Computed values

At the r2SCAN ΔSCF on r2SCAN+rVV10 geometries level, a C atom (in C9H17HfN2; bonded to 3 H and N; 2.7 Å above the adsorbate-free surface's top heavy atom; one of 2 alike) of reacted HfCp(NMe2)3 (split into C9H17HfN2 (on Al and N) and C2H6N (on Al)) on clean AlN(10-10) (coverage 0.59 × 10¹⁴ cm⁻²) (remark: its lab check passed, but had no case like this; other products may be lower) shows a binding energy E_b of the carbon 1s level with respect to the vacuum level of the surface without adsorbates (calibrated to one measured line) of 290.37 eV.